Calculated properties

Task: estimate the r²SCAN result for monoclinic Hf₃NbO₈ [P2/m] (+1% [010] uniaxial strain).
Answer: strain energy per atom 1.310 meV per atom and σ (uniaxial, tension positive) 3.491 GPa

Task: estimate the r2SCAN+D3(BJ) result for BiSbSeTe2 [Cm] (+3% biaxial strain in the (001) plane).
Answer: strain energy per atom 8.605 meV per atom and half-trace of the in-plane stress tensor (compression negative) 1.362 GPa